SOGGA run on hexagonal Au4 Ba1 In6 (space group P-6m2, No. 187), neutral Vac_Au (8-fold site), vs. pure elements, 33 atoms/cell (remark: doubtful: it includes the strain energy of another functional's geometry) finished: ΔEf = 1.08 eV
vdW-DF-cx run on monoclinic Au1 Br5 K2 (space group C2/m, No. 12) (remark: doubtful) finished: electron band mass = 0.26 m0
PBEsol run on Bi5 S3 Sb1 Te6, sheet (remark: doubtful) finished: conduction band minimum below the vacuum level = 4.49 eV
r2SCAN run on orthorhombic Bi2 Cs1 Ni1 Rb1 (space group Cmcm, No. 63) finished: average bond length from Rb to its 2 closest atoms = 3.272 Å
HSE12 run on tetragonal Fe1 Pt3 (space group P4/mmm, No. 123), Co_Pt (site 2 of 2), 1 out of 24 finished: mean density of states in a window of roughly ±0.4 eV centred on EF = 0.345 states/eV per atom, spin polarization around the Fermi energy = -5.08 %, highest spin magnetic moment among all atomic sites = 4.020 Bohr magnetons
r2SCAN run on orthorhombic Pb3 S4 Sn1 (space group Pmn2_1, No. 31), neutral Vac_Pb (site 1 of 2), vs. pure elements, 32 atoms/cell finished: ΔEf = 1.51 eV
PBEsol run on h-ScRuSi finished: mean density of states in a window of roughly ±0.4 eV centred on EF = 0.321 states/eV per atom
HSE06 run on monoclinic Cd3 Mg1 S1 Se3(010) (space group Cm, No. 8), 6.4 Å thick finished: nearest-neighbor distance averaged over all atoms = 2.527 Å, film thickness measured between the outermost atomic centers = 4.675 Å, shortest nearest-neighbor distance = 2.375 Å
HSE06 run on trigonal Al1 As2 Ga1 (space group P-3m1, No. 164), Si_Ga, 1 out of 9 finished: mean density of states in a window of roughly ±0.4 eV centred on EF = 0.263 states/eV per atom
r²SCAN+D3(BJ) run on PoI4 (space group C2/c) finished: a-axis lattice constant = 13.70 Å, b lattice parameter = 8.578 Å, cell length c = 7.425 Å
HSE06 run on CaF2 (space group P-62m), neutral F vacancy (11-fold site), 54-atom cell finished: calculated width of the largest electronic gap close to EF = 6.615 eV, calculated energy gap between occupied and unoccupied states = 1.766 eV, total spin magnetic moment of the cell = 1 Bohr magnetons, highest spin magnetic moment among all atomic sites = 0.027 Bohr magnetons [observed: undoped CaF2 (Fm-3m): band gap 12.0 eV (298 K)]
PBEsol run on orthorhombic Co1 Ir2 Sc3(010) (space group Cmmm, No. 65), 6.7 Å thick finished: electron work function = 4.13 eV
r²SCAN+D3(BJ) run on trigonal Hf2 S8 Sn1 Ti1 (space group P3m1, No. 156), neutral Vac_S (site 8 of 8), vs. pure elements, 36 atoms/cell finished: ΔEf = 4.51 eV
PBEsol run on orthorhombic Ag3 F2 S1(010) (space group Immm, No. 71), 4.9 Å thick finished: E_surf = 0.43 J/m2
PBEsol run on trigonal O6 Ru1 Te1 Tl1 (space group P312, No. 149), neutral Ru_i, supercell size: 27 atoms finished: mean density of states in a window of roughly ±0.4 eV centred on EF = 0.458 states/eV per atom, spin polarization around the Fermi energy = -21.92 %, total spin magnetic moment of the cell = 3.076 Bohr magnetons, highest spin magnetic moment among all atomic sites = 0.594 Bohr magnetons
HSE06 run on tetragonal Ga4 Rh1 Sc5(101) (space group P4/mmm, No. 123), 12.9 Å thick (remark: doubtful: it includes the strain energy of another functional's geometry) finished: E_surf = 1.49 J/m2